crystal & space group & case & method & remark & result \\
\hline
SiC & F-43m & He interstitial at the (111) intrinsic stacking fault, net charge 0, measured from its minimum-energy position in the bulk & HSE06 on r²SCAN geometries (VASP) & not checked against measurements & E_site (1.4 Å from the fault midplane toward the anion face, neighbors: 3 Si + 3 C) -0.569 eV \\
Ge & Fd-3m & Ge-site Tl at the (111) ESF, defect charge -1, its bulk site taken as zero & r²SCAN (VASP) & not checked against measurements & site energy ΔE in a cubic (ABC) stacking environment, 1.2 Å from the central plane of the planar defect 0.014 eV; relative energy of the site with local hexagonal stacking at a distance of 2.0 Å from the middle of the fault -0.030 eV; relative energy of the site with local hexagonal stacking at a distance of 4.5 Å from the middle of the fault -0.034 eV; site energy ΔE in a cubic (ABC) stacking environment, 5.3 Å from the central plane of the planar defect 0.002 eV; site energy ΔE in a cubic (ABC) stacking environment, 8.6 Å from the central plane of the planar defect 0.004 eV \\
GaAs & F-43m & Ga-site Zn at the (111) ESF, charge q = -1, vs. the same site in the bulk on the polar fault's lower-energy side & HSE06 on r²SCAN geometries (VASP) & not checked against measurements; uncertain by about 0.005 eV from the potential step across the fault & relative defect energy ΔE at a cubic (k) site 1.2 Å from the fault mid-plane towards the anion-polar face 0.014 eV; E_site at d = 2.0 Å from the fault center (cation-face side, hexagonal layer) 0.004 eV; site energy at 4.5 Å from the fault center toward the anion face (hexagonal stacking) 0.006 eV \\
Si & Fd-3m & Te solute atom at an Si lattice site, coherent TB on (111),, defect charge 0, its bulk site taken as zero & PBEsol on rescaled r²SCAN geometries (VASP) & not checked against measurements & relative energy of the site with local hexagonal stacking at a distance of 1.2 Å from the middle of the fault 0.004 eV; site energy ΔE in a cubic (ABC) stacking environment, 2.0 Å from the central plane of the planar defect -0.108 eV \\